Simulation summary

According to r²SCAN+rVV10, BiInS (C2/m) has a formation energy of -0.43 eV per atom.
At the r²SCAN+rVV10 level, LaYIn₂Bi₄ (Pm) shows a formation energy of -0.63 eV per atom.
At the r²SCAN+rVV10 level, HgTaSe₂ (P6̄m2) shows a formation energy of -0.68 eV per atom.
At the r²SCAN level, Sn₂₄O₄₇ (Amm2) (NM calculation) shows a formation energy of -1.83 eV per atom.
According to r²SCAN, MoPt2-type WPt₂ has a formation energy of -0.35 eV per atom.
According to r²SCAN+rVV10, TlNbO3 (P4mm) has a formation energy of -2.33 eV per atom.
At the r²SCAN level, CaAlON (P3m1) shows a formation energy of -2.27 eV per atom.
According to r²SCAN, Sc3ZnN (Pm-3m) has a formation energy of -1.10 eV per atom.